Calculated properties

HSE06 predicts that Te on the I site (Te$_{\mathrm{I}}$) in HIOSr [P6$_{3}$mc, hexagonal] (1 in 8) has a substitution energy E$_{sub}$ of 2.36 eV. SevenNet-l3i5 (machine-learned potential) predicts that CoH$_{6}$LiNa$_{2}$ [Fm$\bar{3}$m, cubic] has a VRH shear modulus G of 35.69 GPa, a Young's modulus (Voigt–Reuss–Hill average) of 89.26 GPa, an elastic modulus C$_{11}$ of 115.6 GPa, an elastic modulus C$_{12}$ of 31.70 GPa, an elastic modulus C$_{44}$ of 32.04 GPa and a Poisson's ratio ν$_{H}$ in the Hill approximation of 0.251.